Simulation summary

| crystal | system | method | remark | result |
|---|---|---|---|---|
| amorphous Y2O3 | Si on O's site, mean over sites | DFT-HSE06 | this method missed its lab check; a learned potential made the glass; only 2 of 6 sites gave a value | vertical level above valence band (charge +2 to +1) 4.72 eV; vertical level below conduction band (charge +2 to +1) 0.41 eV |
| a-InGaZnO (atomic ratio In:Ga:Zn:O = 14.3:14.3:14.3:57.1) | substitutional tellurium on the indium site, avg. over sites | DFT-r2SCAN | the same calculation in HSE06 failed its lab check; a learned potential made the glass | transition level above valence band (+3/+2) 0.77 eV; transition level above valence band (+2/+1) 0.12 eV; transition level above valence band (+1/0) 2.49 eV; transition level above valence band (+3/+1) 0.44 eV |
| a-Si-La-B-O-N (cation ratio Si:La:B = 70:21:9, N/(N+O) = 0.41) | - | r2SCAN+rVV10 | a learned potential made the glass | density 3.682 g/cm³; Young's modulus 107.711 GPa; mean coordination of the cations 4.515; mean bond length 1.952 Å; formation energy -2.287 eV/atom |
| a-P–Se–S (5 at.% P, 51 at.% Se and 44 at.% S) | - | r2SCAN+rVV10 | a learned potential made the glass | harmonic heat capacity (100 K) 0.274 J/(g K); harmonic heat capacity (150 K) 0.334 J/(g K); harmonic heat capacity (200 K) 0.370 J/(g K); harmonic heat capacity (250 K) 0.392 J/(g K); harmonic heat capacity (300 K) 0.406 J/(g K); harmonic heat capacity (400 K) 0.422 J/(g K) |